First-principles data

We ran AM05 on triclinic Ag2Hf2ScY (P-1) (remark: doubtful: it includes the strain energy of another functional's geometry) and found that its alloy formation enthalpy from the Cmcm parent compounds ScHfAg and YHfAg is 9.378 meV atom⁻¹.